Calculated properties

## MgRuSn in Imma
r2SCAN meta-GGA results
heat of formation: -0.2 eV atom⁻¹

## CaY2RhO6 in P2_1/c
r2SCAN meta-GGA results
mean Y Bader volume: 12.7 Å³
mean Ca Bader volume: 10.7 Å³
mean Rh Bader volume: 10.8 Å³
mean O Bader volume: 13.1 Å³

## HfZrZn4 in Immm
r2SCAN meta-GGA results
modulus of rigidity (G): 78.1 GPa
Young's modulus of elasticity: 192 GPa
lateral contraction ratio ν: 0.23
volumetric mass density: 8.78 g/cm^3
bulk modulus (K): 118 GPa
A^U: 0.24

## SrLa2ZrO6 in R3
r2SCAN shifted to the HSE06 gap results
refractive index perpendicular to the c axis at 589 nm: 2.01
refractive index for 589 nm light polarised parallel to the c-axis: 1.97

## KYBeTe3 in Cmcm
r2SCAN+rVV10 results
electric field gradient Vzz at K: 0.33 ×10²¹ V/m²
potassium electric field gradient (EFG) asymmetry parameter: 0.37
K NQCC (absolute value): 0.483 MHz
highest NQR transition frequency for K: 0.247 MHz
electric field gradient Vzz at Y: 3.37 ×10²¹ V/m²
yttrium electric field gradient (EFG) asymmetry parameter: 0.40

## Nb3Rh2Pd in P4/mmm
r2SCAN meta-GGA results
volume per atom: 16 Å³/atom

## Sr2Ag3Ga2 in Cmcm
r2SCAN meta-GGA results
imaginary dielectric function ε2 (interband only) at 3 eV: 7.6
imaginary dielectric function ε2 (interband only) at 5 eV: 3.5

## RhZn2Ga in P2_1/m
r2SCAN meta-GGA results
volume per atom: 14 Å³/atom

## Cu3GeO4 in Pmn2_1
r2SCAN meta-GGA results
heat of formation: -0.9 eV atom⁻¹

## CsCdVBr6 in C2
r2SCAN+U+rVV10 results
electric field gradient Vzz at Cs: -6.01 ×10²¹ V/m²
cesium electric field gradient (EFG) asymmetry parameter: 0.02
Cs NQCC (absolute value): 0.499 MHz
highest NQR transition frequency for Cs: 0.107 MHz
electric field gradient Vzz at Cd: 1.32 ×10²¹ V/m²
cadmium electric field gradient (EFG) asymmetry parameter: 0.82

## V5WSi2 in P-4m2
r2SCAN meta-GGA results
mean V Bader volume: 10.8 Å³
mean W Bader volume: 17.7 Å³
mean Si Bader volume: 16.6 Å³

## Sc2Ir5ZnSi2 in P4/mbm
r2SCAN meta-GGA results
optical dielectric constant (real part, 633 nm): 4.9
imaginary permittivity ε″ at 633 nm: 18